compound  symmetry  system  method  relative coherence contribution to the lattice thermal conductivity at room temperature (BTE, r2SCAN, one element's mass changed) [%]  Γ_4ph/Γ_total of heat-carrying phonons at room temperature (r2SCAN, BTE, mass of one element changed) [%]  phonon MFP at 50% κL accumulation at room temperature from the r2SCAN BTE with the atomic mass of one element modified [nm]  κL along a at room temperature (BTE, r2SCAN, one element's mass modified) [W/mK]  b-direction κph at room temperature from the Peierls–Boltzmann equation at the r²SCAN level, with one element assigned a different atomic mass [W/mK]  κph ∥ c (300 K, phonon BTE, DFT-r2SCAN, modified mass for one element) [W/mK]
CuInSiTe4  I-4  temperature: 300, mass of: Te, mass: 32.1  Boltzmann equation in r²SCAN, with Te's mass set to 32.1  1.01  11.5  131.4  5.28  5.28  6.58
Ga2GeS  No. 122  temperature: 300, mass of: S, mass: 79.0  Boltzmann equation in r²SCAN, with S's mass set to 79  2.00  8.3  80.0  9.32  9.32  8.95
AcN  P63mc  temperature: 300, mass of: N, mass: 29.0  Boltzmann equation in r²SCAN, with N's mass set to 29  0.00  4.0  55.9  14.73  14.73  20.45
wurtzite-derived magnesium germanium nitride  -  temperature: 300, mass of: Mg, mass: 65.4  Boltzmann equation in r²SCAN, with Mg's mass set to 65.4  0.00  3.0  327.3  54.26  56.06  57.71